Calculated properties

Pt<sub>2</sub>GeBi(100) (Pbcm), 7.8 Å film by HSE06 -> calculated band gap 0.0 eV
Nb<sub>3</sub>Ta<sub>8</sub>(110) (C2/m), 13.3 Å film by HSE06 -> calculated band gap 0.0 eV
NiRuSc<sub>2</sub>(110) (P4/mmm), 13.5 Å film by PBEsol -> calculated band gap 0.0 eV
Ra4Mg4SbP3H4 (P3m1) by HSE06 -> calculated band gap 2.4 eV